Calculated properties

We ran DFT-HSE06 on tetragonal Cs2NbSeCl5 (space group I4mm, #107) and found that its theoretical largest energy gap near the Fermi level is 2.659 eV and its theoretical highest occupied to lowest unoccupied eigenvalue gap is 2.659 eV.

When monoclinic Ag2MnCr2S6 (space group C2/m, #12) is calculated with DFT-r2SCAN, the magnetic moment per atom is 0.82 μB per atom.